Simulation summary

formula  system  functional  remark  result
the reaction TiCl4* → TiCl3* + Cl* on Al-terminated γ-TiAl(110) precovered with 6.6 C2H5 per nm²  1.37 nm² cell  rev-vdW-DF2  the saddle has no imaginary mode on a rigid slab; the surface itself rearranges; the layer rearranges into a higher form than its reference, and a lower one may exist; may include a further rebuilding of the surface  Ti-Cl distance in the transition state (breaking bond) 4.39 Å; net Bader charge on the adsorbate in the transition state -0.92 e; zero-point correction to the forward barrier -0.02 eV
the reaction TiCpCl3* + H* → TiCpCl2* + HCl* on Si-terminated C54-TiSi2(111) precovered with 13.9 H per nm²  1.36 nm² cell  rev-vdW-DF2  the surface itself rearranges; may include a further rebuilding of the surface  Ti-Cl distance in the transition state (breaking bond) 3.35 Å; Cl-H distance in the transition state (forming bond) 1.35 Å; magnitude of the transition state's imaginary frequency (rigid slab) 32 cm-1; net Bader charge on the adsorbate in the transition state 0.21 e; zero-point correction to the forward barrier -0.05 eV